Calculated properties

PBEsol gives a neutral Al-on-Zr antisite in ZrGaAl2 (I4/mmm) (36-atom cell) a density of states within about 0.4 eV of the Fermi energy of 0.322 states/eV per atom.